DFT results

Formula, Symmetry, System, Functional, Remark, Result
MgNi6In5, C2/m, "(100) surface, 19.6 Å film", DFT (PBEsol), -, γ_surf 1.2 J/m^2
Y2Fe2In, P2/m, -, DFT (r2SCAN), -, atomic volume 21 Å^3/atom
InMoO₄, "P2₁/c, monoclinic", -, DFT (r2SCAN), -, atomic volume 12 Å^3/atom
Zn₂Cu₂Ca(100) surface, "I4/mmm, tetragonal", d_slab = 8.2 Å, DFT (r2SCAN), -, nearest-neighbor distance averaged over all atoms 2.528 angstrom; film thickness t from the outermost nuclear positions 7.068 angstrom; shortest nearest-neighbor distance 2.380 angstrom
NbTaY₂O₈, "P1, triclinic", "N_O (site 3 of 8), sublattice concentration 1/24", DD-PBE0, doubtful, calculated largest spacing between adjacent energy levels near the Fermi level 3.238 eV
PdP2S6, C2, -, DFT-LDA, -, electron effective mass 0.62 m0
Ti4AuIn3, P4/mmm, "(110) surface, 10.4 Å film", hybrid DFT (HSE06), -, average DOS within approximately ±0.2 eV of the Fermi level 0.718 states/eV per atom
NbWMo2, P4/mmm, -, r2SCAN-L, -, average DOS within approximately ±0.4 eV of the Fermi level 0.506 states/eV per atom
L12 PtFe₃, -, "Si_Pt, sublattice concentration 1/8", DFT (PBEsol), -, unit-cell edge length a 3.650 angstrom; average distance from the dopant site to its 12 nearest neighbors 2.528 angstrom; atomic volume change ΔΩ/Ω_0 -1.853 %
ordered Ta₀.₅Nb₀.₅W₂, "P-3m1, trigonal", "Pb_Ta, sublattice concentration 1/6", BEEF-vdW, -, average DOS within approximately ±0.4 eV of the Fermi level 0.530 states/eV per atom
NbInO₃, "R-3, rhombohedral", "2D slab, 4-layer stack", hybrid DFT (HSE06), -, ionisation energy 4.3 eV
Pd₅Co, "R32, rhombohedral", "Cu_Co, sublattice concentration 1/4", DFT (PBEsol), -, unit-cell edge length a 4.689 angstrom; c-axis length 13.33 angstrom; average distance from the dopant site to its 12 nearest neighbors 2.719 angstrom; atomic volume change ΔΩ/Ω_0 0.182 %